First-principles data

- Cd₃ZnS₂Se₂ (010) (Cm), 4.1 Å film: GLLB-SC calculated smallest direct gap 4.247 eV
- CsCl-type TiZn, neutral Zn vacancy defect, 32-atom cell, Ti-rich: MACE-MPA-0+D3(BJ) (machine-learned potential) formation energy 1.72 eV
- ordered Zr₀.₂Ti₀.₈N (C2/m), neutral Zr antisite on the Ti site (site 1 of 2), 30-atom cell, from the pure elements: DFT-r2SCAN formation energy 0.32 eV
- zirconium(IV) oxide (100) (C2/m), 12.6 Å film: DFT-PBEsol ionization potential 7.18 eV